{"compound": "S in place of one Si atom 4.6 Å below the Si/Ti-terminated C54-TiSi2(131) surface", "system": "axes a < b < c", "method": "rev-vdW-DF2", "vertical offset of S above the highest atoms of the clean substrate [Å]": -4.55, "distance of S from the ideal lattice position [Å]": 0.04, "d_min(S–Ti) [Å]": 2.47, "d_min(S–Si) [Å]": 2.67, "AIM atomic charge q_S [e]": -1.07, "Δr_max (host atoms) [Å]": 0.17}